formula	space group	case	functional	result
NaLiGaSbS4	P2/m, No. 10	-	PET-OMAD-S (machine-learned potential)	volume 19.1 Å³ per atom
Sc2Pt2Al	Immm, No. 71	lattice fixed to that of Sc2Co2Al	DFT-r2SCAN	mean distance to the nearest neighbour 2.504 Å; mean distance from the Pt site to its 10 nearest neighbours 2.647 Å